We ran harmonic transition-state theory on rev-vdW-DF2 on MoBr4* → MoBr3* + Br* on Mo(110) already carrying 10.7 × 10¹⁴ CO/cm² (1.12 nm² cell) (remark: this method missed its lab check on clean surfaces' barriers; any barrier to entering the layer is left out; may be too fast, as any rise to the separated fragments isn't counted) and found that its common logarithm of the reaction probability per surface collision from the gas phase at 300 °C, layer blocking not included is 0.0.